Calculated properties

Hf₄BiAsP₂ (space group No. 187), (11-20) face, 9.3 Å thick layer; GGA-PBEsol; electron work function 4.0 eV